First-principles data

compound	space group	case	lab value	functional	remark	result
In2O3	R-3	shear strain of +1.8% between the [0001] and [11-20] directions	unstrained In2O3 (cubic, Ia-3): electron mass 0.3 m_e	BLYP+D3(BJ)	-	CBM effective mass 0.14 m0
HfNbSi4	Amm2	-	-	PET-OMAD-S (machine-learned potential)	without LO-TO splitting	maximum zone-center phonon frequency (no LO-TO splitting) 446 cm^-1